Computed values

1. lithium- and phosphorus-codoped wurtzite GaN, with 4.17% and 4.17% of cation sites occupied, respectively, stress-free, one quasi-random Ga44Li2P2N48 cell, lowest unconstrained path found for polarization reversal in 48 formula units: HSE06 on r2SCAN+rVV10 geometries calculated band gap (at the transition state) 2.73 eV
2. beryllium- and hafnium-codoped wurtzite GaN, with 16.7% and 16.7% of cation sites occupied, respectively, stress-free, one quasi-random Ga32Be8Hf8N48 cell, lowest unconstrained path found for polarization reversal in 48 formula units: HSE06 on r2SCAN+rVV10 geometries calculated band gap (at the transition state) 3.12 eV
3. zinc blende AlN with Ti on 8.33% of the cation sites and C on 8.33% of the anion sites, stress-free, one quasi-random Al44Ti4C4N44 cell: HSE06 on r2SCAN+rVV10 geometries (remark: this method missed its lab check) calculated band gap (counting any defect levels) 3.35 eV
4. Sr-Hf codoped zincblende AlN with 12.5% and 12.5% of the cations replaced, respectively, stress-free, one quasi-random Al36Sr6Hf6N48 cell: HSE06 on r2SCAN+rVV10 geometries (remark: this method missed its lab check) calculated band gap (counting any defect levels) 2.68 eV
5. perovskite SrZrO3 supercell of 8 formula units with 1 Zr replaced by Al and another 1 by Ta, lowest arrangement found, stress-free, space group P-1: DD-PBE0 on r2SCAN+rVV10 geometries (remark: not checked against measurements) calculated band gap 5.21 eV
6. sphalerite-type Zn0.67Mg0.33O with Al occupying 12.5% of the cation sublattice and compensating vacancies occupying 6.25% of it, stress-free, one quasi-random Zn23Mg16Al6O48 cell: DFT-LDA (remark: the same calculation in HSE06 missed its lab check) calculated band gap (counting any defect levels) 1.42 eV
7. In-Y codoped zincblende AlN with 12.5% and 12.5% of the cations replaced, respectively, stress-free, one quasi-random Al36In6Y6N48 cell: HSE06 on r2SCAN+rVV10 geometries (remark: this method missed its lab check) calculated band gap (counting any defect levels) 3.79 eV
8. perovskite SrZrO3 with 1 Zr vacancy and 2 O vacancies in 8 formula units, lowest arrangement found, stress-free, space group P1: HSE06 on r2SCAN+rVV10 geometries (remark: not checked against measurements; the perovskite cell is partly reconstructed) calculated band gap 4.73 eV
9. Li/Al co-doped rocksalt ZnO with 4.17% Li and 4.17% Al on the cation sites, stress-free, one quasi-random Zn44Li2Al2O48 cell: r2SCAN+rVV10 (remark: the same calculation in HSE06 missed its lab check) calculated band gap (counting any defect levels) 1.74 eV
10. lithium- and hafnium-codoped wurtzite GaN, with 12.5% and 25% of cation sites occupied, respectively, stress-free, one quasi-random Ga30Hf12Li6N48 cell, lowest unconstrained path found for polarization reversal in 48 formula units: HSE06 on r2SCAN+rVV10 geometries calculated band gap (at the transition state) 2.77 eV
11. monoclinic (P21/c) ZrO2 with Ba on 6.25% of the cation sites and Mo on 6.25% of the cation sites, stress-free, one quasi-random Zr28Ba2Mo2O64 cell: HSE06 on r2SCAN+rVV10 geometries (remark: not checked against measurements; the monoclinic phase is strongly distorted) calculated band gap (counting any defect levels) 3.42 eV
12. Sn-substituted Pbca ZrO2 (antipolar orthorhombic), Sn/(all cations) = 6.25%, clamped to the polar phase's (111) plane at -2% biaxial strain, in its own lowest orientation, one quasi-random Zr30Sn2O64 cell: DFT (PBEsol) (remark: not checked against measurements) calculated band gap (counting any defect levels) 3.67 eV
13. polar orthorhombic (Pca21) Hf0.5Zr0.5O2 with Mg on 6.25% of the cation sites and compensating vacancies on 3.12% of the O sites, (111) film at +2% biaxial strain, one quasi-random Hf15Zr15Mg2O62 cell, uniform polarization reversal with oxygen crossing the cation planes, through Pbcm: HSE06 on r2SCAN+rVV10 geometries calculated band gap (at the transition state) 4.67 eV
14. antipolar Pbca HfO2 co-doped with 3.12% Sc on the cation sublattice and 1.56% H on the anion sublattice, stress-free, one quasi-random Hf31ScO63H cell: DFT-LDA (remark: not checked against measurements) calculated band gap (counting any defect levels) 4.18 eV
15. polar orthorhombic (Pca21) HfO2 with N on 3.12% of the anion sites and H on 3.12% of the anion sites, stress-free, Hf32O60N2H2 cell, uniform polarization reversal with oxygen crossing the cation planes, through Pbcm: HSE06 on r2SCAN+rVV10 geometries calculated band gap (at the transition state) 5.32 eV
16. polar orthorhombic (Pca21) Hf0.5Zr0.5O2, (011) film at -2% biaxial strain, one quasi-random Hf16Zr16O64 cell, lowest unconstrained path found for polarization reversal in 32 formula units: HSE06 on r2SCAN+rVV10 geometries calculated band gap (at the transition state) 5.76 eV